{"formula": "In3AlPSb3", "sg": "R3m", "xc": "r2SCAN+rVV10", "D(E) averaged from about 0.4 eV below to about 0.4 eV above EF [states/eV per atom]": 0.052}
{"formula": "Mg2Sc6CO", "sg": "Fm-3m", "xc": "HSE06 hybrid DFT", "D(E) averaged from about 0.4 eV below to about 0.4 eV above EF [states/eV per atom]": 0.547}
{"formula": "AuCuGa2O4", "sg": "P-6m2", "case": "silver replacing copper (AgCu), substitution level 1/4", "xc": "LDA+U", "calculated highest occupied to lowest unoccupied eigenvalue gap [eV]": 0.079}
{"formula": "CoO8Cl2", "sg": "R-3", "case": "atomically thin sheet, N = 2 layers", "xc": "r2SCAN+rVV10", "conduction band minimum below the vacuum level [eV]": 5.83}
{"formula": "SrNiF4", "sg": "Cmc21", "xc": "HSE06 hybrid DFT", "remark": "not the ground state", "V/N [Å^3/atom]": 13.7}
{"formula": "In7GaP6Sb2", "sg": "Cm", "case": "neutral indium monovacancy (VIn) (site 2 of 5), 32 atoms/cell", "xc": "r2SCAN meta-GGA", "calculated highest occupied to lowest unoccupied eigenvalue gap [eV]": 0.000}
{"formula": "SrMg2Rh2", "sg": "I4/mmm", "case": "lead replacing magnesium (PbMg), substitution level 1/10", "xc": "PET-MAD-S 1.6 (machine-learned potential)", "energy of substitution [eV]": -0.53}
{"formula": "Fe3Ir13", "sg": "Amm2", "case": "neutral iron-on-iridium antisite defect (FeIr) (site 3 of 7), 32 atoms/cell", "xc": "r2SCAN meta-GGA", "mean outward displacement of first-shell atoms from the defect site [Å]": -0.005, "maximum host-atom displacement Δr_max [Å]": 0.024}
{"formula": "Fe2CoGa", "sg": "P4/mmm", "case": "neutral nitrogen at an interstitial site (N_i), 32-atom cell, chemical potentials of the pure elements", "xc": "r2SCAN meta-GGA", "defect formation enthalpy ΔHf [eV]": 0.78}
{"formula": "Al2AsSb", "sg": "R-3m", "xc": "PET-OMat-S (machine-learned potential)", "VRH shear modulus G [GPa]": 26.97, "Young's modulus E in the Hill approximation [GPa]": 71.14, "νH": 0.319, "polycrystalline P-wave velocity [km s⁻¹]": 4.542, "polycrystalline shear wave velocity [km s⁻¹]": 2.342, "ΘD (elastic) [K]": 282.2}
{"formula": "Sn3Ge4Se2Te5", "sg": "Cm", "case": "Bi substituting for Sn (site 2 of 3), 1 in 9", "xc": "HSE06 hybrid DFT", "calculated highest occupied to lowest unoccupied eigenvalue gap [eV]": 0.000}
{"formula": "AuBi2Sb", "sg": "R-3m", "xc": "SevenNet-l3i5 (machine-learned potential)", "remark": "without LO-TO splitting", "highest optical phonon frequency at Γ [cm^-1]": 90}
{"formula": "TaVWSi6", "sg": "Fmm2", "xc": "SCAN+rVV10", "D(E) averaged from about 0.2 eV below to about 0.2 eV above EF [states/eV per atom]": 0.295}
{"formula": "TaSi2", "sg": "P3212", "case": "lead replacing tantalum (PbTa), substitution level 1/9", "xc": "SCAN", "remark": "doubtful: it includes the strain energy of another functional's geometry", "energy of substitution [eV]": 6.54}
{"formula": "VSn3S6Se2", "sg": "Cm", "case": "neutral tin monovacancy (v_Sn) (next to 4 S and 2 Se), 24 atoms/cell", "xc": "PBEsol+DMFT", "max. long-lived d moment (PM state) [Bohr magnetons]": 0.084, "max. instantaneous d moment [Bohr magnetons]": 1.739}
{"formula": "CaBiO2I", "sg": "I4mm", "case": "indium replacing calcium (InCa), substitution level 1/5", "xc": "r2SCAN meta-GGA", "calculated widest gap in the density of states around EF [eV]": 1.488, "calculated highest occupied to lowest unoccupied eigenvalue gap [eV]": 0.493}